* melilite-type Ba₂CuGe₂O₇, (110) facet, Ba termination above 2 O, from the bulk band edges: r2SCAN meta-GGA ionisation energy 4.0 eV
* La6Mg5Ga (Cmmm), (010) surface, ending in Mg over Mg and 2 La: r2SCAN meta-GGA mean in-plane tensile surface stress 0.4 N/m